* 4H-SnS2 (P63mc), neutral Sn vacancy, Sn-rich: r2SCAN+rVV10 defect formation energy 3.9 eV
* La3Ni4Ge4 (Immm), neutral vacant Ni site, site 4j at 0.5 0 0.1, Ni-rich: DFT (r2SCAN) defect formation energy 0.8 eV
* Ba2Zn2Bi2O (P63/mmc), neutral vacant Bi site, Bi-rich: r2SCAN+rVV10 defect formation energy 2.8 eV
* stannite Cu2CdSiTe4 (I-42m), neutral Te vacancy, Te-rich: r2SCAN+rVV10 defect formation energy 2.4 eV
* Ba2SrCu3F14 (C2/c), neutral vacant Ba site, Ba-rich: DFT (r2SCAN) defect formation energy 11.7 eV
* Ag2BeSnSe4 (I-4), neutral Se vacancy, Se-rich: r2SCAN+rVV10 defect formation energy 1.7 eV
* rhodium phosphate (Imma), neutral vacant P site, site 8g at 0.25 0.58 0.25, P-rich: DFT (r2SCAN) defect formation energy 9.6 eV
* Sr3ScCrO6 (R-3c), neutral O vacancy, O-rich: r2SCAN+U defect formation energy 6.4 eV
* tantalum hemicarbide (Pnnm), neutral vacant C site, C-rich: DFT (r2SCAN) defect formation energy 3.0 eV
* hexagonal Mn5Si3, neutral vacant Mn site, site 4d at 1/3 2/3 0, Mn-rich: DFT (r2SCAN) defect formation energy 1.5 eV
* LaAlSi2 (P-3m1), neutral vacant Al site, Al-rich: DFT (r2SCAN) defect formation energy 1.2 eV
* Ti3NiAl2O (Fd-3m), neutral vacant O site, O-rich: DFT (r2SCAN) defect formation energy 6.0 eV
* ZrRhSn (P-62c), neutral vacant Rh site, site 2b at 0 0 0.25, Rh-rich: DFT (r2SCAN) defect formation energy 2.1 eV
* Ba2AlSn2 (C2/m), neutral vacant Al site, Al-rich: DFT (r2SCAN) (remark: ends as Sn on Al's site beside a vacancy of Sn) defect formation energy 0.5 eV
* Ba2MgUO6 (Fm-3m), neutral Mg vacancy, Mg-rich: DFT (r2SCAN) defect formation energy 8.9 eV
* YAl2Ge2 (P-3m1), neutral vacant Al site, Al-rich: DFT (r2SCAN) defect formation energy -0.1 eV